First-principles data

- Ta3Fe2 (P4/mmm, #123): r²SCAN average interband ε₂ between 800 and 2500 nm 46
- Sc4PTe2S (P2/m, #10): r²SCAN average interband ε₂ between 800 and 2500 nm 13
- Y5Ru2Te2 (Cmce, #64): r²SCAN+rVV10 average interband ε₂ between 800 and 2500 nm 26
- Y3Ag4Si4 (Immm, #71): r²SCAN average interband ε₂ between 800 and 2500 nm 30
- Sc5Te6 (C2/m, #12): r²SCAN+rVV10 average interband ε₂ between 800 and 2500 nm 6.1
- VFeCoIr (Pmmm): r²SCAN average interband ε₂ between 800 and 2500 nm 33
- ZrOsP (P-62m, #189): r²SCAN average interband ε₂ between 800 and 2500 nm 28
- In4SbSe3 (I4/mmm): r²SCAN+rVV10 average interband ε₂ between 800 and 2500 nm 9.1
- Ni5Si2P3 (Pbca, #61): r²SCAN average interband ε₂ between 800 and 2500 nm 40
- Hf6WBi2 (P-62m, #189): r²SCAN average interband ε₂ between 800 and 2500 nm 38
- Y2Rh2In3 (C2/m, #12): r²SCAN average interband ε₂ between 800 and 2500 nm 34
- Pt9Cu2In (P4/mmm, #123): r²SCAN average interband ε₂ between 800 and 2500 nm 58